RPBE//r2SCAN+rVV10 run on slab of Si(111) whose top-layer atoms are each capped with one H, etch step (*Si)SiI3 + H2O(g) → *SiH + SiI3(OH)(g) (H2O breaking the last Si-Si back bond), cell area 1.15 nm² (remark: r2SCAN+rVV10 missed its lab check on barriers; a lower path may exist) finished: activation barrier (from the adsorbed state) = 1.73 eV, transition-state energy (relative to the separated reactants) = 1.77 eV, reverse barrier (from the adsorbed products) = 2.76 eV, overall barrier (largest rise from any state to a later one, desorption included) = 1.77 eV
RPBE//r2SCAN+rVV10 run on otherwise H-covered GaN(0001), with one Al atom in the nearest like top site that isn't bonded to the site, reaction NH2* + H* → NH3(g) (recombinative desorption) at two neighbouring top atoms (Ga-NH2 and Ga-H), H on three top atoms in four, 1.05 nm² cell (remark: r2SCAN+rVV10 missed its lab check on barriers; the surface rearranged as it relaxed) finished: activation barrier (from the start of the path) = 1.46 eV, reverse barrier (from the adsorbed products) = 0.55 eV, overall barrier (largest rise from any state to a later one, desorption included) = 2.13 eV
rev-vdW-DF2//r2SCAN+rVV10 run on biaxially strained (−1.5%) clean Si(001)-(2×1), reaction As (second layer) + Si (top layer) → As (top layer) + Si (second layer) (direct exchange between the top two layers; the two bonded atoms swap places directly, with no adatom or vacancy to help), 2.29 nm² supercell (remark: not checked against measurements) finished: activation barrier = 0.89 eV, reverse barrier = 1.82 eV
rev-vdW-DF2//r2SCAN+rVV10 run on amorphous SiO2 with an OH coverage of 4.1 nm⁻², etch step (*O)3Si(OH) + HF(g) + HF(g) → (*O)2SiF(OH) + *OH + HF(g) (HF breaking the Si-O back bond, with a second HF as the proton's relay), starting geometry around one Si atom: Si-O bonds of 1.60, 1.63, 1.64 and 1.64 Å, in a cell of 1.45 nm² (remark: r2SCAN+rVV10 missed its lab check on barriers; one patch of a glass that a learned potential made; one site of one small amorphous model; the surface is metastable, as it has a lower form) finished: activation barrier (from the adsorbed state) = 0.96 eV, transition-state energy (relative to the separated reactants) = 0.04 eV, reverse barrier (from the adsorbed products) = 1.16 eV
r2SCAN+rVV10 run on OH/4H-SiC(0001) (one OH on every first-layer Si), reaction OH* + aniline → NHPh* + H2O, surface cell area 0.98 nm² (remark: this method missed its lab check on barriers; a higher saddle may lie on the way; an unconfirmed saddle; on the hexagonally stacked one of this polytype's two terraces) finished: activation barrier (from the adsorbed state) = 3.31 eV, transition-state energy (relative to the separated reactants) = 2.68 eV
HSE06-D3(BJ)//r2SCAN+rVV10 with a CCSD(T) cluster correction run on β-Si3N4(0001) with 6.0 × 10¹⁴ OH/cm² and 6.0 × 10¹⁴ NH/cm², etch step (*N)2(*NH)SiF + HF(g) → (*N)(*NH)SiF2 + *NH (HF breaking the Si-N back bond (to *N)), cell area 1.50 nm² (remark: r2SCAN+rVV10 missed its lab check on barriers; the saddle may be that of another motion; the surface is metastable, as it has a lower form) finished: activation barrier (from the adsorbed state) = 1.35 eV, transition-state energy (relative to the separated reactants) = 0.91 eV, reverse barrier = 0.64 eV
rev-vdW-DF2//r2SCAN+rVV10 run on bare TiN(100), reaction [C4H9N]H* + Ru(EtCp)2 → [C4H9N]Ru(EtCp)* + EtCpH (Ru(EtCp)2 = bis(ethylcyclopentadienyl)ruthenium) at a full inhibitor layer of butylamine (bound by BuNH2 → C4H10N* + ½ H2; 5.6 per nm²), 1.78 nm² cell (remark: not checked against measurements; a structure isn't fully relaxed; from a constrained structure, not a true saddle; its electronic state is in doubt) finished: activation barrier (from the adsorbed state) = 7.58 eV
ωB97M-V//r2SCAN+rVV10 run on bare anatase TiO2 (101) slab, etch step *OH + *OH → *O + H2O(g) (H2O forming from OH and a neighbouring OH; once the site has reacted with 2 HCl), 1.16 nm² supercell (remark: not checked against measurements; the initial surface may have a lower form) finished: activation barrier = 0.97 eV
RPBE//r2SCAN+rVV10 run on clean W(110), reaction PhSH → S* + C6H5* + H* (in which further bonds part too; PhSH = benzenethiol), surface cell area 1.13 nm² (remark: r2SCAN+rVV10 missed its lab check on barriers; a lower path may exist) finished: activation barrier (from the adsorbed state) = 0.37 eV, transition-state energy (relative to the separated reactants) = -0.98 eV
r2SCAN+rVV10 run on Ge(001)-(2×1):H, reaction PH3(g) + H* → PH2* + H2(g) (exchange with a surface group; the two bonds swap partners) at a surface Ge atom, 2.56 nm² supercell (remark: not checked against measurements) finished: activation barrier (from the adsorbed state) = 2.10 eV, transition-state energy (relative to the separated reactants) = 1.88 eV, reverse barrier (from the adsorbed products) = 2.22 eV, overall barrier (largest rise from any state to a later one, desorption included) = 2.10 eV
HSE06-D3(BJ)//r2SCAN+rVV10 run on amorphous HfO2 with 6.7 OH per nm², reaction C6H11* + H2 → C6H12 + H* at a full inhibitor layer of 3-hexyne (bound by hexyne + H* → C6H11*; 2.5 per nm²), 1.19 nm² cell (remark: r2SCAN+rVV10 missed its lab check on layers' densities and losses; a higher saddle may lie on the way; one patch of a glass that a learned potential made) finished: activation barrier (from the adsorbed state) = 2.91 eV, transition-state energy (relative to the separated reactants) = 2.83 eV
r2SCAN+rVV10 run on bare AlN(10-10) surface, reaction Mg (adatom) + Al (top layer) → Mg (top layer) + Al (adatom) (an adatom's exchange into the top layer), 1.23 nm² supercell (remark: not checked against measurements) finished: activation barrier (from an intermediate) = 1.66 eV, reverse barrier = 1.23 eV
ωB97M-V//r2SCAN+rVV10 with a CCSD(T) cluster correction run on Si0.5Ge0.5(100)-(2×1), with one H on each dimer atom, etch step (*Ge)2Ge(OH)2 + H2O(g) + H2O(g) → (*Ge)Ge(OH)3 + *GeH + H2O(g) (H2O breaking the Ge-Ge back bond, with a second H2O as the proton's relay; once the site has reacted with 1 H2O), 1.22 nm² supercell (remark: r2SCAN+rVV10 missed its lab check on barriers; a lower path may exist; one random arrangement of the alloy) finished: activation barrier (from the adsorbed state) = 2.55 eV, transition-state energy (relative to the separated reactants) = 1.54 eV, reverse barrier (from the adsorbed products) = 1.70 eV
optB88-vdW//r2SCAN+rVV10 run on amorphous Al2O3 with 7.2 OH/nm², reaction [C2H3O2]* + Ru(EtCp)2 → EtCp* + [C2H3O2]Ru(EtCp)* (Ru(EtCp)2 = bis(ethylcyclopentadienyl)ruthenium) at a full inhibitor layer of acetic acid (bound by AcOH + OH* → C2H3O2* + H2O; 5.4 per nm²), surface cell area 1.11 nm² (remark: not checked against measurements; crowded by its periodic images; from a constrained structure, not a true saddle; one patch of a glass that a learned potential made; the reference layer relaxed to a lower form; the slab has a lower form) finished: activation barrier (from the adsorbed state) = 5.13 eV
rev-vdW-DF2//r2SCAN+rVV10 run on bare Mo(110), reaction Mo(C6H6)2 → C12H11Mo* + H* (by C-H scission) at a full inhibitor layer of bis(dimethylamino)dimethylsilane (bound by SiMe2(NMe2)2 → SiC6H17N2* + ½ H2; 2.0 per nm²), 1.54 nm² cell (remark: not checked against measurements; an unconfirmed saddle; the inhibitors move aside, over an unknown barrier) finished: activation barrier (from the adsorbed state) = 2.00 eV
rev-vdW-DF2//r2SCAN+rVV10 run on otherwise H-covered AlN(0001), reaction H2(g) + C2H5* → H* + C2H6(g) (exchange with a surface group; the molecule's H atom bonds to the surface group's C atom, and the rest of the molecule stays on the surface) at a surface Al atom, H on three top atoms in four, a neighbouring Al bears H, 1.00 nm² cell (remark: not checked against measurements; the saddle covers only part of the step) finished: activation barrier (from the adsorbed state) = 1.01 eV, transition-state energy (relative to the separated reactants) = 0.70 eV, reverse barrier (from an intermediate) = 1.15 eV
rev-vdW-DF2//r2SCAN+rVV10 run on fluorinated wurtzite ZnO(0001), with 5.6 bridging F per nm², etch step *ZnF + HF(g) → *ZnF-F + H (on 1 O) (HF splitting its H-F bond), initial O–Zn bond lengths of 1.93, 1.93, 1.93 and 1.98 Å for one O at the site, 1.08 nm² cell (remark: not checked against measurements; a barrierless path may exist; the polar slab has an unscreened field) finished: activation barrier (from the adsorbed state) = 1.27 eV, transition-state energy (relative to the separated reactants) = 0.36 eV, reverse barrier = 0.50 eV
rev-vdW-DF2 on r2SCAN+rVV10 geometries run on Si46N32C26H28 model of a-SiCN:H at 21 at% H, reaction Si-C + H2O → Si-OH + H-C of one molecule with one Si-C bond, reaction at the bond whose TS lies lowest of those examined (remark: barely checked against measurements; the glass is a bond-switching model; this glass's gap and easiest reactions may be those of defects; probably about 0.2 eV too low, to judge by coupled cluster on molecules) finished: activation barrier (from the molecule's lowest state beside the bond) = 0.76 eV
rev-vdW-DF2 on r2SCAN+rVV10 geometries run on amorphous SiOₓ with x = 1.5 (modelled as Si44O66), reaction Si-Si + NH3 → Si-NH2 + H-Si of one molecule with one Si-Si bond, at the bond with the lowest transition state found (remark: barely checked against measurements; the glass is a bond-switching model; probably about 0.2 eV too low, to judge by coupled cluster on molecules) finished: activation barrier (from the molecule's lowest state beside the bond) = 1.12 eV
RPBE//r2SCAN+rVV10 run on H-covered Si0.75Ge0.25(001)-2×1, strained to the lattice of Si (−1.0%), reaction H* + H* → H2(g) (recombinative desorption) at the two atoms of one dimer (Ge-H and Ge-H), 2.36 nm² cell (remark: r2SCAN+rVV10 missed its lab check on barriers; one random arrangement of the alloy) finished: activation barrier = 2.05 eV, reverse barrier (from the adsorbed products) = 1.06 eV